Simulation summary

[DFT-r2SCAN] Sr2Pd6PTe [Pmmn, orthorhombic]: mean Bader charge (Sr) = 1.44 e, mean Bader charge (Pd) = -0.42 e, mean Bader charge (P) = -0.11 e, mean Bader charge (Te) = -0.27 e
[DFT-r2SCAN] TiPt12Sn3 [P4/mmm, tetragonal]: states at Fermi level with spin-orbit coupling = 0.32 per eV per atom